Calculated properties

r²SCAN ΔSCF run on amorphous indium gallium oxide with an atomic In:Ga ratio of 1:2, In atom (neighbours O at 2.10, 2.10, 2.14 and 2.16 Å; H at 1.86 Å; nearest metal In at 3.10 Å; 1.86 Å from the defect) at interstitial H (charge -1; as H on metal; nearest metals In at 1.9 Å, In at 2.0 Å, Ga at 3.2 Å, Ga at 3.2 Å and In at 3.5 Å) (remark: not checked against measurements; a learned potential made the glass; usually not the lowest form at this charge; includes a lasting rearrangement of the glass; without the cell's charged background, about 0.2 eV higher per unit of positive charge) finished: In 3d binding energy relative to the average for indium in the defect-free film = 0.25 eV
HSE run on α-aluminium oxide (space group R-3c), Hf-for-Al substitution neighboring the O self-interstitial, charge 0, spin 1/2, about C1 symmetry, nucleus: O with 2 O at 1.88 to 2.12 Å, 2 Al at 1.89 to 1.91 Å and 1 Hf at 2.08 Å, part of the defect, 1.88 Å from the atom with the most spin (remark: this charge is never the stable one) finished: smallest-magnitude principal value of the ¹⁷O hyperfine tensor = -45.0 MHz, intermediate-magnitude principal value of the ¹⁷O hyperfine tensor = -45.9 MHz, ¹⁷O HFC principal value Aii (greatest in magnitude) = -254 MHz, core contribution to the ¹⁷O Fermi contact term = 57.7 MHz
LAK on r²SCAN geometries run on amorphous indium zinc oxide with an atomic In:Zn ratio of 1:2, Zn atom (bonded to 4 O at 1.86 to 2.03 Å), defect-free, quenched sample 6 (remark: such values missed their lab check; a learned potential made the glass) finished: ⁶⁷Zn quadrupole coupling constant (C_Q) = 29.8 MHz
harmonic transition-state theory on RPBE//rev-vdW-DF2 run on elementary step AlCl3I* → AlCl3* + I* on the Al/Cu-terminated η2-CuAl(001) surface, with cell axes ordered b < c < a finished: 200 °C forward rate constant, log10(k/s⁻¹) = 11.3, 300 °C forward rate constant, log10(k/s⁻¹) = 11.5, 400 °C forward rate constant, log10(k/s⁻¹) = 11.6, log10 of the reverse rate constant in s⁻¹ at 300 °C, per site at unit coverages = 6.1
HSE06 ΔSCF on r²SCAN geometries run on antiferrodistortive strontium titanium oxide, Al-for-Ti substitution neighboring a Mg-for-Ti substitution, charge -1, atom: Al with 6 O at 1.80 to 1.95 Å, part of the defect (remark: such values missed their lab check, which had only other elements) finished: Al 2p core-level shift with respect to Al_Ti in the -1 charge state = 0.00 eV
HISS run on near-interfacial germanium vacancy in a SiO2/Si0.5Ge0.5 heterostructure ((001) orientation, Si0.5Ge0.5 strained to match Si), 2.0 Å into the Si0.5Ge0.5 from interface 2, at a site bonded to 1 Ge + 3 Si, Fermi level at the VBM of Si0.5Ge0.5, against Ge (remark: one site in one model; the defect moves or rebonds away from this site; includes a wider rearrangement of the stack; not converged with the cell's size; not checked against measurements) finished: E_form(q = 0) = 2.48 eV, E_form(q = -1) = 3.78 eV
RPBE//r²SCAN+rVV10 run on GaF3(01-12) surface at a six-coordinate site, reaction GaBr* + F* + SiBr4(g) → GaBr2* + SiFBr3(g) at a top Ga atom (originally bonded to 6 F), 2.01 nm² cell (remark: not checked against measurements; a state may be metastable) finished: ΔE_rxn for the ligand-uptake step = -0.08 eV
r²SCAN + one-dimensional multiphonon theory with HSE06 coupling run on diamond (carbon), Cl on a lattice site, net spin 2 μB at charge -1 and 1 μB at charge -2 (remark: the carrier changes its orbital on the way; one charge would lose its carrier to a band; such values missed their lab check badly, and real capture can be far faster) finished: direct NMP electron capture cross section, 300 K, charge state -1 = 4e-24 cm²
G0W0@ωB97X-D3(BJ)//ωB97X-D3(BJ) run on gaseous OsCl3, name: osmium trichloride (remark: not checked against measurements) finished: binding energy of the occupied level numbered 13 from the HOMO, degenerate sets counted once = 13.8 eV, binding energy of the occupied level numbered 14 from the HOMO, degenerate sets counted once = 13.8 eV, binding energy of the occupied level numbered 15 from the HOMO, degenerate sets counted once = 13.8 eV, binding energy of the occupied level numbered 16 from the HOMO, degenerate sets counted once = 14.7 eV, binding energy of the occupied level numbered 17 from the HOMO, degenerate sets counted once = 15.0 eV, binding energy of the occupied level numbered 18 from the HOMO, degenerate sets counted once = 15.0 eV
RPBE//rev-vdW-DF2 run on surface reaction Mo(NH3)I3(ads) → Mo(NH2)I3(ads) + H(ads) on the Mo/N-terminated (001) plane of β-Mo2N (remark: this method puts whole depositions too far uphill; close to its periodic image, so may depend on the cell's size; the program warned about an electronic state) finished: reaction energy at infinite separation of the adsorbed species = -1.02 eV
HISS run on V_O near the Al2O3/In0.5Ga0.5As(110) interface, 0.8 Å into the amorphous Al2O3 from interface 2, the lower (110) face of In0.5Ga0.5As against Al2O3, at a site bonded to 2 Al + 1 Ga (remark: one site in one model; one charge is only metastable; includes a wider rearrangement of the stack; not converged with the cell's size; the same calculation in HSE06 missed its lab check) finished: defect transition level (-1/-2) above EV of In0.5Ga0.5As = 1.32 eV
HSE run on hexagonal La2O3 (space group P-3m1), Fe on La's site, charge +3, spin 2, about C1 symmetry, nucleus: Fe with 4 O at 1.70 to 1.73 Å, part of the defect and with the most spin (remark: transition-metal guests' couplings missed their lab check; this charge is never the stable one; a lower, rearranged state exists; the orbital term is left out, and may be large) finished: isotropic hyperfine constant a of iron-57 = -9.66 MHz, iron-57 axial hyperfine constant (A∥ − A_iso)/2 = -1.29 MHz
r²SCAN-D4/SMD//B3LYP-D4 run on the aqueous cleavage of the Si-C bond of SiF3-CH2Cl (a cluster model of a low-k film, as made or after a plasma) by water, 3 further explicit waters, in pure water, associative path (remark: this method missed its lab check) finished: Gibbs energy of activation at 25 °C taken as the largest increase from the reactants or any preceding minimum = 118.1 kJ/mol, per-bond log10 TST rate (rate in s⁻¹) in water alone at T = 25 °C = -7.9
r²SCAN ΔSCF on HSE06 geometries run on Si(110)/SiO2/HfO2 stack, O atom (bonded to 4 Hf at 2.11 to 2.66 Å; 2.2 Å from the defect's centre; 1.7 Å into the amorphous HfO2 from the SiO2/HfO2 interface nearest the channel's upper face) at an O vacancy (charge +2; 3.5 Å into the amorphous HfO2 from the SiO2/HfO2 interface nearest the channel's upper face) in a stack (remark: atoms' shifts narrowly missed their lab check; one small model of the interface; includes a wider rearrangement of the stack; atoms move off their sites; the defect has rebonded away from its first site; a final state kept from drawing electrons into an empty level) finished: O 1s BE shift vs. the same atom without the defect = 0.35 eV
HSE run on free-standing puckered SnS monolayer with a pair of neighbouring S vacancies on opposite faces (remark: a charge is only barely stable; such values missed their lab check) finished: acceptor level (−/0) above Ev = 1.63 eV, acceptor level (−/0) below Ec = 0.60 eV, vacuum-aligned ε(0/-1) = -3.58 eV
r²SCAN run on wurtzite gallium(III) nitride (space group P63mc), Be-for-Ga substitution neighboring an interstitial F atom, charge 0, C1 symmetry finished: fluorine–nitrogen bond distance in the defect center = 1.534 Å, beryllium–fluorine bond distance in the defect center = 1.622 Å, net integrated spin magnetization = 0 Bohr magnetons
ωB97M-V/SMD//B3LYP-D4 run on Ge–O bond cleavage of the Ge(GeH3)3–OGeH3 cluster (native GeOx model) by HF in water, 3 further explicit waters, etchant at 1 mol/L, associative path (remark: this method missed its lab check) finished: electronic energy of the reactant complex relative to the isolated reactants = -41.4 kJ/mol, electronic energy of the adduct intermediate relative to the separated reactants = -49.5 kJ/mol, Eel(product complex) − Eel(separated reactants) = -52.4 kJ/mol
PBEsol on HSE06 geometries run on c-boron nitride, C-for-B substitution neighboring a Mg-for-B substitution, charge +1, spin 1/2, about Cs symmetry, nucleus: N with 3 B at 1.52 to 1.53 Å and 1 Mg at 1.85 Å, with the most spin finished: isotropic part of the nitrogen-14 hyperfine tensor = 9.53 MHz, axial part b of the ¹⁴N hyperfine interaction (A∥ = a_iso + 2b) = 13.8 MHz, ¹⁴N quadrupole coupling constant e²qQ/h = -0.93 MHz, site spin magnetisation (Voronoi-cell integration) = 0.246 electrons
r²SCAN run on amorphous 2:1:1 indium-gallium-zinc oxide, O atom (bonded to 4 In; 2.78 Å from the defect) at an O vacancy (charge +2; the missing O was bonded to 3 In and 1 Zn; nearest metals In at 2.2 Å, In at 2.4 Å, In at 2.4 Å, Zn at 2.9 Å and Ga at 3.5 Å) (remark: not checked against measurements; a learned potential made the glass; includes a lasting rearrangement of the glass; without the cell's charged background, about 0.2 eV higher per unit of positive charge; with the core hole its sign may differ) finished: O 1s binding energy shift without final-state effects, relative to the O average in the defect-free film = 0.16 eV, ΔEB(O 1s, initial state) with respect to the same site in the defect-free cell = 0.34 eV
r²SCAN+rVV10 run on (100) LiF surface, ligand transfer F* + SiBr(CH3)3 → Br* + SiF(CH3)3, which hands Br to a top Li atom (originally bonded to 5 F), 1.18 nm² cell (remark: the product has a lower form) finished: r(Br–Li) for the newly formed bond, product = 2.47 Å
r²SCAN on r²SCAN+rVV10 geometries run on antipolar Pbca HfO2 (210) slab in vacuum (8 cation layers), indexed on a 10.0 × 5.2 × 5.0 Å cell, with 3 H2O taken up on each face per 73 Å² cell (remark: not checked against measurements) finished: total energy referenced to the bulk monoclinic (P21/c) crystal and isolated H2O molecules at T = 0 K = 189.7 meV per cation, bulk energy difference ΔE, parent phase minus monoclinic (P21/c) phase = 44.1 meV per cation
binary-encounter-Bethe (BEB) theory on G0W0 levels//ωB97X-D3(BJ) run on gaseous ZrF4(NH3), name: amminetetrafluorozirconium (remark: not checked against measurements) finished: total electron impact ionisation cross-section at 15 eV = 0.186 Å², total electron impact ionisation cross-section at 20 eV = 2.14 Å², total electron impact ionisation cross-section at 30 eV = 5.62 Å², total electron impact ionisation cross-section at 50 eV = 9.34 Å², total electron impact ionisation cross-section at 70 eV = 10.9 Å², total electron impact ionisation cross-section at 100 eV = 11.6 Å²
RPBE//r²SCAN+rVV10 run on α-cristobalite SiO2(101) with 4.9 F per nm², etch step (*O)2SiF2 + HF(g) + NH3(g) → (*O)SiF3 + *OH + NH3(g) (HF breaking the Si-O back bond, with NH3 as the proton's relay; once the site has reacted with 1 HF), 1.63 nm² cell (remark: not checked against measurements) finished: total binding energy of the two coadsorbed reactants relative to the free molecules and surface (negative if bound) = -0.52 eV, overall reaction energy (isolated reactants to isolated products) = 0.02 eV, overall reaction energy at the best site identified (reactants and products both separated) = -0.30 eV, reaction energy from separated reactants to adsorbed products = -0.49 eV, desorption energy E_des of the volatile product = 0.51 eV
harmonic transition-state theory on rev-vdW-DF2 run on RhCl(PF3)2(a) → Rh(PF3)2(a) + Cl(a) on the Rh(111) surface with a preadsorbed zinc density of 15.9 atoms/nm², 1.57 nm² cell (remark: this method missed its lab check on clean surfaces' barriers; it may split as it lands; may be too fast, as any rise to the separated fragments isn't counted) finished: 200 °C forward rate constant, log10(k/s⁻¹) = 11.6, 300 °C forward rate constant, log10(k/s⁻¹) = 11.8, 400 °C forward rate constant, log10(k/s⁻¹) = 11.9